DFT results

## BeGdGe [P63/mmc]
r2SCAN results
density: 7.16 g/cm³
energy above competing phases: -76 meV/atom
cohesive energy: 4.62 eV/atom
states at Fermi level: 0.39 per eV per atom

## Mg(OH)2 [Fd-3m]
r2SCAN results
formation energy: -1.8 eV per atom
measured: Mg(OH)2 (brucite, P-3m1): formation enthalpy -924.5 kJ/mol, or -1.9164 eV/atom (298 K, calorimetry)